Calculated properties

When caesium niobate [P4mm] is calculated with MACE-MPA-0 (machine-learned potential) (remark: without LO-TO splitting), the highest zone-center phonon frequency is 812 cm⁻¹.